Simulation summary

Pt₂SnSb (space group Pmmn, no. 59), (101) slab by DFT (r2SCAN) → electron work function 4.65 eV
ScNb₃S₆ (space group P6₃22, no. 182), (0001) slab by DFT (r2SCAN) → surface energy γ 1.03 J m⁻²